DFT results

Sc2Zn2Sn (space group C2/m)
functional: DFT (r2SCAN)
optical reflectivity at a wavelength of 589 nm: 50.96 %
n(589 nm): 3.106
extinction coefficient at 589 nm: 2.911
n(193 nm): 1.022
extinction coefficient at 193 nm: 2.407

YAg8(110) (space group I4/mmm), film thickness 6.2 Å
functional: hybrid DFT (HSE06)
remark: doubtful: it includes the strain energy of another functional's geometry
γ_surf: 0.8 J m-2

ZrTi3Sb2P2 (space group P3m1), neutral Zr-on-Sb antisite (next to 3 Ti and 3 Zr), 32-atom cell, from the pure elements
functional: DFT (r2SCAN)
ΔE_f: 3.7 eV

ordered Mg0.25Cd0.5Zn0.25Te (space group P-42m)
functional: PET-OMAD-S (machine-learned potential)
volume per atom: 32 A^3/atom

RbSr2TaO5 (space group Immm), (100) surface, 8.0 Å film
functional: optB86b-vdW
EA: 1.7 eV

Ca2Ir2GaSi (space group P4mm), Y at the Ca position (8-fold site), 1 in every 8 substituted
functional: SOGGA
density of electronic states g(E) within roughly 0.4 eV on either side of the Fermi level: 0.448 states/eV per atom

V3FeGaSe8 (space group R3m), neutral V vacancy, 26-atom cell
functional: DFT (r2SCAN)
remark: doubtful: the cells may differ in a second way, such as a distortion that only some of them made, so their differences needn't come from the stated change
max. displacement of host atoms: 0.450 Å

NiAu5 (space group C2/m), (100) surface, 4.4 Å film
functional: DFT (r2SCAN)
remark: doubtful: the cell's symmetry or starting geometry may have kept it from a lower structure
E_vac − E_F: 5.1 eV